Computed values

## pair of neutral Mo and Hg atoms in vacuum, lowest electronic state found, the interaction energy over the bare nuclei's repulsion
scalar-relativistic r2SCAN results
remark: not checked against measurements
screening function Φ(R = 0.4 Å): 0.0636
screening function Φ(R = 0.45 Å): 0.0499
screening function Φ(R = 0.5 Å): 0.0395
screening function Φ(R = 0.6 Å): 0.0260
screening function Φ(R = 0.7 Å): 0.0177
screening function Φ(R = 0.8 Å): 0.0120

## polar orthorhombic (Pca21) Hf0.5Zr0.5O2 with Ce on 6.25% of the cation sites, (001) film at -1% biaxial strain, one quasi-random Hf15Zr15Ce2O64 cell, uniform polarization reversal with oxygen crossing the cation planes, through Pbcm
HSE06 on r2SCAN+rVV10 geometries results
calculated bandgap (at the transition state): 4.0 eV

## TiN(100) (bare) versus OH-terminated a-SiO$_2$ at 4.1 per nm², initial uptake of RuO4 after the inhibitor trimethoxy(phenyl)silane (100 Pa; a layer with a one-molecule gap in each cell wherever it stays), precursor at 10 Pa
transition-state theory on rev-vdW-DF2//r2SCAN+rVV10 (no better than guessing on published processes) results
remark: this method missed its lab check on sticking probabilities; first steps on ideal surfaces, not a film's selectivity; one patch of a glass that a learned potential made; the limits are for a further step that takes 1 s or no time; the slab has a lower form; this approach missed its lab check on selectivity; uptake on TiN(100) may be too high
log₁₀ of uptake rate on TiN(100) over SiO$_2$ (lower limit, 150 °C): 12.2
log₁₀ of uptake rate on TiN(100) over SiO$_2$ (lower limit, 250 °C): 10.7
log₁₀ of uptake rate on TiN(100) over SiO$_2$ (lower limit, 350 °C): 9.6
log10 of the TiN(100)/SiO$_2$ uptake rate ratio, upper limit, at 150 °C: 24.7
log10 of the TiN(100)/SiO$_2$ uptake rate ratio, upper limit, at 250 °C: 23.1
log10 of the TiN(100)/SiO$_2$ uptake rate ratio, upper limit, at 350 °C: 21.9

## O interstitial in amorphous InGaZnO$_4$ (cooling rate 3 K/ps), at a site where it rests at charge 0 as a peroxide ion, with O bonded to Ga at 1.89 Å, Zn at 2.01 Å, Ga at 2.27 Å, and O bonded to Ga at 1.96 Å, Zn at 2.26 Å, Fermi level at the conduction band minimum, against ½O2
HISS results
remark: a learned potential made the glass; not checked against measurements, and a related check on crystals missed; a single hole may be bound too weakly; one site in one model
formation energy of the defect in the -1 charge state: -0.43 eV

## amorphous SiO$_2$ surface with an OH density of 4.1 nm⁻², reaction [C4H12NSi]* + Mo(cht)(CO)3 → [C4H12NSi]Mo(cht)(CO)2* + CO (Mo(cht)(CO)3 = tricarbonyl(cycloheptatriene)molybdenum) at a full inhibitor layer of bis(dimethylamino)dimethylsilane (bound by SiMe2(NMe2)2 + H* → SiC4H12N* + C2H7N; 2.1 per nm²), 1.45 nm² cell
HSE06-D3(BJ)//r2SCAN+rVV10 results
remark: not checked against measurements; from a constrained structure, not a true saddle; one patch of a glass that a learned potential made; the reference layer relaxed to a lower form; the slab has a lower form
ΔE$_{TS}$ (vs. separated reactants): 0.74 eV
activation energy E$_a$ referenced to the adsorbed state: 1.62 eV

## a 3-atom In cluster on Mo(110), lowest heaped or upright form
r2SCAN+rVV10 results
r$_{min}$(In-In) within the cluster: 2.86 Å
minimum distance to surface Mo atoms: 2.71 Å
cluster net charge from Bader analysis: 0.04 e
net spin magnetization of the cluster by Hirshfeld partitioning: 0.0 μ_B
cluster–substrate binding energy excluding the relaxation of the detached cluster (positive = bound): 5.97 eV

## indium cluster containing 5 atoms, supported on tungsten(110), unreacted with the surface
GGA-PBEsol results
remark: the same calculation in r2SCAN+rVV10 missed its lab check
energy of the heaped or upright form less the flat-lying form: 0.91 eV

## gaseous MgBr(NH2), name: amidobromomagnesium
PBE0-D3(BJ)//ωB97X-D3(BJ) results
remark: not checked against measurements
ionization energy without geometry relaxation: 9.01 eV
adiabatic ionization energy: 8.79 eV
electron affinity at the fixed neutral geometry: 0.29 eV
adiabatic electron affinity EA_ad: 0.77 eV
vertical detachment energy of the anion: 1.48 eV

## *CHNC(CH3)NC + *O → *CNC(CH3)NC + *OH on Ru(10-15)
rev-vdW-DF2 results
C-H bond length in the transition state (breaking bond): 1.42 Å
d$_{TS}$(H-O), forming bond: 1.35 Å
magnitude of the TS imaginary frequency with the slab atoms held fixed: 1533 cm-1
net Bader charge of the adsorbate at the transition state: -1.69 e
zero-point energy correction to the forward activation energy: -0.16 eV

## AlCl3/fluorinated rutile-TiO2(110) (F_t 5.2 nm⁻², F_br 5.2 nm⁻²), coverage 0.87 per nm², intact
RPBE-D3//r2SCAN+rVV10 results
remark: not checked against measurements; the gap nearly closes, so it's sensitive to the cell and method; depends on the slab's thickness; counts from the monomer, though the vapour can be largely dimers; the surface is metastable, as it has a lower form
adsorption energy E$_{ads}$ (negative = exothermic): -0.91 eV

## the gas-phase addition WOCl4 + BCl3 → W(BCl2O)Cl5
PW6B95-D3(BJ)//ωB97X-D3(BJ) results
remark: not checked against measurements
singlet TS enthalpy at 298 K with respect to the isolated reactants (step 1 of 2): 44.1 kJ/mol

## gas-phase reaction LaCp2(OSiMe3) → LaCp2 + OSiMe3
a collision-limit estimate on CCSD(T)//PBE0-D3(BJ) results
remark: not checked against measurements; a large T1 diagnostic
log10(k∞,max/s⁻¹) at 200 °C: -43.5
log10(k∞,max/s⁻¹) at 300 °C: -32.7
log10(k∞,max/s⁻¹) at 400 °C: -25.1

## Pt_3 cluster on the clean m-HfO$_2$(-111) surface, lowest form found, unreacted with the surface
r2SCAN+rVV10 results
remark: this method missed its lab check
E$_{form}$ per atom (vs. bulk metal): 1.88 eV
average binding energy per atom of the supported cluster, free-atom reference (positive = bound): 4.23 eV

## SiClN(CH$_3$)$_2$ adsorbed on Si-terminated TiSi$_2$(111) (Strukturbericht C54)
r2SCAN+rVV10//rev-vdW-DF2 results
remark: the same calculation in rev-vdW-DF2 missed its lab check
formation energy against CH$_4$(g), NH$_3$(g), SiH$_4$(g), HCl(g) and H$_2$(g): 0.06 eV

## gaseous MoCl2(PMe3)2, name: dichlorobis(trimethylphosphine)molybdenum
r2SCAN-D4//ωB97X-D3(BJ) results
remark: not checked against measurements; a ground state's spin is unsure
ionization energy without geometry relaxation: 6.49 eV
adiabatic ionization energy: 5.71 eV
electron affinity at the fixed neutral geometry: 0.40 eV
adiabatic electron affinity EA_ad: 0.75 eV
vertical detachment energy of the anion: 1.04 eV

## amorphous oxide with a metal composition of In:Ga:Zn = 1:3:2, Zn atom (bonded to 4 O; to 5 O without the defect; 2.65 Å from the defect) at an O vacancy holding two H (charge +2; as one H on metal and a hydroxyl; the missing O was bonded to 2 In, 1 Ga and 1 Zn; nearest metals Ga at 1.7 Å, In at 2.2 Å, Zn at 2.6 Å, In at 2.7 Å and Ga at 3.7 Å)
LAK on r2SCAN geometries results
remark: such values missed their lab check; a learned potential made the glass
QCC C_Q for Zn-67: 27.4 MHz